First-principles data

compound	system	method	remark	result
gaseous Zr(allyl)Cl2	name: (allyl)dichlorozirconium	ωB97M-V//ωB97X-D3(BJ)	not checked against measurements	adiabatic electron affinity 1.39 eV
gaseous FeCl(CO)2	name: dicarbonylchloroiron	ωB97M-V//ωB97X-D3(BJ)	not checked against measurements; unsure, as CCSD(T) disagrees; a ground state's spin is unsure; spin-contaminated	adiabatic electron affinity 1.81 eV
gaseous CH3SO3	-	ωB97M-V//ωB97X-D3(BJ)	not checked against measurements	adiabatic electron affinity 4.38 eV
gaseous SiH(thf)	name: hydrido(tetrahydrofuran)silicon	ωB97M-V//ωB97X-D3(BJ)	not checked against measurements	EA_ad (anion is a loosely bound fragment complex) 0.54 eV
gaseous SeH(iPr)	name: hydrido(isopropyl)selenium	r²SCAN-D4//ωB97X-D3(BJ)	not checked against measurements; the ion is at best metastable	EA_ad (anion is a loosely bound fragment complex) -0.03 eV
gaseous BCl2(OH)	name: dichloro(hydroxy)borane	PBE0-D3(BJ)//ωB97X-D3(BJ)	not checked against measurements; the ion is at best metastable	adiabatic electron affinity -0.19 eV; vertical electron detachment energy of the anion 1.28 eV
gaseous Ru(C6H6)(C4H6)	name: (benzene)(butadiene)ruthenium	PBE0-D3(BJ)//ωB97X-D3(BJ)	not checked against measurements; the ion is at best metastable	adiabatic electron affinity -0.54 eV; vertical electron detachment energy of the anion 0.29 eV
gaseous Rh(EtCp)(C2H4)2	name: (ethylcyclopentadienyl)bis(ethylene)rhodium	ωB97M-V//ωB97X-D3(BJ)	not checked against measurements; the ion is at best metastable	adiabatic electron affinity -0.13 eV; vertical electron detachment energy of the anion 0.56 eV
gaseous Ir(SiH3)(CO)	name: carbonyl(silyl)iridium	ωB97M-V//ωB97X-D3(BJ)	not checked against measurements; includes a large, rough spin-orbit shift	adiabatic electron affinity 2.19 eV
gaseous ZnMe(thf)	name: methyl(tetrahydrofuran)zinc	ωB97M-V//ωB97X-D3(BJ)	not checked against measurements	EA_ad (anion is a loosely bound fragment complex) 0.84 eV
gaseous Ta(NtBu)Br2	name: dibromo(tert-butylimido)tantalum	B2GP-PLYP-D3(BJ)//ωB97X-D3(BJ)	not checked against measurements; a ground state's spin is unsure	adiabatic electron affinity 1.41 eV; vertical electron detachment energy of the anion 1.45 eV
gaseous AlEt2Cl	name: chlorodiethylaluminium	ωB97M-V//ωB97X-D3(BJ)	not checked against measurements	adiabatic electron affinity 0.29 eV; vertical electron detachment energy of the anion 1.20 eV